Simulation summary

HSE06+D3 run on BeAl2Te4 in I-4, tetragonal finished: cell volume per atom = 27.1 Å3/atom
r2SCAN+rVV10 run on alpha-ThSi2-type YbSi2 finished: formation energy per atom = -0.59 eV atom⁻¹